Computed values

- zinc-blende cadmium sulphide in F-43m, K_Cd defect: r²SCAN potassium Bader net charge at a total defect charge of +1 0.79 e, potassium Bader net charge at a total defect charge of -1 0.78 e
- YAG (Y3Al5O12) in Ia-3d, K on Y's site: r²SCAN potassium Bader net charge at a total defect charge of -2 0.79 e
- InAl3As4 in P-43m, K_Al defect, alloy with ordered site occupancies: r²SCAN potassium Bader net charge at a total defect charge of -2 0.73 e